Computed values

Compound  Space group  Theory  Opposite-spin valence band edge below the VBM [eV]  Conduction band edge splitting ΔEc between spin channels [eV]
CrSrTl2Cl6  P-1  r2SCAN+U+rVV10  2.00  0.67
Ba2EuAs2O8  R-3m  DFT (r2SCAN)  4.71  0.12
VCs3OF5  I4mm  r2SCAN+U  2.44  0.75
NpSn2Cl8  C2/m  r2SCAN+rVV10  0.31  0.59
NiMgSrF6  P-31c  r2SCAN+U  0.12  0.55
Pu2VCl8  C2/m  r2SCAN+U+rVV10  2.04  1.70
Al4Mn13Sb2Si2O28  C2/m  r2SCAN+U  0.01  0.03
TiZr2NaF11  C2/m  r2SCAN+U  5.86  0.05
C16H20NiO10  P-1  r2SCAN+rVV10  0.00  0.00
TlCuMnCl6  C2  r2SCAN+U+rVV10  0.21  0.46
PuLa3Cs3O8  R-3m  r2SCAN+U  1.14  0.45
C7H7CeN2O8  P-1  r2SCAN+rVV10  2.86  0.01
LaSr2F8  Immm  DFT (r2SCAN)  0.10  5.61
VP4O12  C2/m  r2SCAN+U  0.33  0.81
MoCsH2Br8  P-1  r2SCAN+U+rVV10  0.10  1.40
Cu2H3F6  C2/c  r2SCAN+U  2.10  2.11